Q: What does HSE06//r2SCAN+rVV10 give for a rearranged form of α-cristobalite SiO2(101) with NH2, after adsorbing 4.9 HCl per nm² (1.63 nm² cell) (remark: the surface is metastable, as it has a lower form)?
A: The highest occupied level of the slab's upper half (relative to vacuum) is -7.73 eV and the lowest unoccupied level of the slab's upper half (relative to vacuum) is -1.89 eV.

Q: What does r2SCAN+rVV10 give for initially clean monoclinic WO3(001) with 5.5 HF per nm² adsorbed (1.08 nm² supercell)?
A: The highest occupied level of the slab's upper half (relative to vacuum) is -8.31 eV and the lowest unoccupied level of the slab's upper half (relative to vacuum) is -6.10 eV.

Q: What does HSE06//r2SCAN+rVV10 give for hexagonal La2O3(0001), initially bare, with 5.8 O per nm² each replaced by 2 F (1.20 nm² supercell) (remark: a rebuilt layer, which a real surface needn't reach; the slab may be too thin)?
A: The highest occupied level of the slab's upper half (relative to vacuum) is -6.45 eV and the lowest unoccupied level of the slab's upper half (relative to vacuum) is -1.22 eV.

Q: What does HSE06//r2SCAN+rVV10 give for AlN(0001) (0.75 ML OH and 0.25 ML H2O filling the Al top sites) + 1.0 HF adsorbed per nm² (1.00 nm² supercell) (remark: a rebuilt layer, which a real surface needn't reach; the polar slab has an unscreened field; the starting surface has a lower form)?
A: The highest occupied level of the slab's upper half (relative to vacuum) is -8.03 eV and the lowest unoccupied level of the slab's upper half (relative to vacuum) is -2.23 eV.

Q: What does r2SCAN+rVV10 give for H-terminated diamond(100)-(2×1), one H per dimer atom, after adsorption of 1.0 HCl per nm² (1.01 nm² supercell) (remark: a rebuilt layer, which a real surface needn't reach; this method missed its lab check on level shifts)?
A: The highest occupied level of the slab's upper half (relative to vacuum) is -4.76 eV and the lowest unoccupied level of the slab's upper half (relative to vacuum) is -0.55 eV.

Task: estimate the r2SCAN+rVV10 result for H/β-Si3N4(10-10) (1.5 adatoms per nm² on the initially bare surface) (1.32 nm² supercell).
Answer: highest occupied level of the slab's upper half (relative to vacuum) -5.09 eV and lowest unoccupied level of the slab's upper half (relative to vacuum) -2.97 eV

Task: estimate the r2SCAN+rVV10 result for initially bare tetragonal SrTiO3(001), SrO-ended, after adsorbing 2.5 HBr per nm² (1.21 nm² cell).
Answer: highest occupied level of the slab's upper half (relative to vacuum) -7.09 eV and lowest unoccupied level of the slab's upper half (relative to vacuum) -4.58 eV

Q: What does r2SCAN+rVV10 give for initially bare rutile GeO2(110), after replacing 3.7 O per nm² by S (1.07 nm² supercell) (remark: a rebuilt layer, which a real surface needn't reach; sensitive to the slab's thickness)?
A: The highest occupied level of the slab's upper half (relative to vacuum) is -7.11 eV and the lowest unoccupied level of the slab's upper half (relative to vacuum) is -5.16 eV.

Task: estimate the HSE06//r2SCAN+rVV10 result for anatase TiO2(001) after O-to-F exchange of 7.0 O atoms/nm² (2 F per O removed), starting from the clean surface (1.28 nm² supercell) (remark: the starting surface has a lower form).
Answer: highest occupied level of the slab's upper half (relative to vacuum) -10.28 eV and lowest unoccupied level of the slab's upper half (relative to vacuum) -6.35 eV

Task: estimate the HSE06//r2SCAN+rVV10 result for hydroxylated α-Al2O3(1-102), with 4.1 terminal OH and 4.1 bridging OH per nm², after replacing 8.2 OH per nm² by Cl (1.22 nm² supercell) (remark: a rebuilt layer, which a real surface needn't reach; the starting surface has a lower form).
Answer: highest occupied level of the slab's upper half (relative to vacuum) -8.84 eV and lowest unoccupied level of the slab's upper half (relative to vacuum) -2.52 eV

Task: estimate the r2SCAN+rVV10 result for GaN (10-10) slab with every top Ga bonded to one NH2 and every top N to one H, plus 2.0 adsorbed HF per nm² (0.99 nm² supercell).
Answer: highest occupied level of the slab's upper half (relative to vacuum) -5.53 eV and lowest unoccupied level of the slab's upper half (relative to vacuum) -2.72 eV

Task: estimate the HSE06//r2SCAN+rVV10 result for (2×1)-reconstructed Ge(100) with one Cl on every dimer atom after Cl→F exchange of 6.3 per nm² (1.28 nm² supercell) (remark: r2SCAN+rVV10 missed its lab check on level shifts).
Answer: highest occupied level of the slab's upper half (relative to vacuum) -7.54 eV and lowest unoccupied level of the slab's upper half (relative to vacuum) -5.86 eV

Task: estimate the r2SCAN+rVV10 result for initially bare Si0.5Ge0.5(100), with buckled dimers (p(2×2)), after adsorbing 3.3 O per nm² (1.23 nm² cell) (remark: a rebuilt layer, which a real surface needn't reach; one random arrangement of the alloy; this method missed its lab check on level shifts).
Answer: highest occupied level of the slab's upper half (relative to vacuum) -5.45 eV and lowest unoccupied level of the slab's upper half (relative to vacuum) -4.64 eV

Q: What does HSE06//r2SCAN+rVV10 give for Br adsorbed on clean InP(110), coverage 4.1 nm⁻² (1.47 nm² supercell) (remark: a rebuilt layer, which a real surface needn't reach; r2SCAN+rVV10 missed its lab check on level shifts)?
A: The highest occupied level of the slab's upper half (relative to vacuum) is -6.36 eV and the lowest unoccupied level of the slab's upper half (relative to vacuum) is -4.84 eV.

Q: What does r2SCAN+rVV10 give for initially bare 4H-SiC(11-20) after adsorption of 0.9 HF per nm² (1.07 nm² supercell) (remark: this method missed its lab check on level shifts)?
A: The highest occupied level of the slab's upper half (relative to vacuum) is -5.67 eV and the lowest unoccupied level of the slab's upper half (relative to vacuum) is -4.64 eV.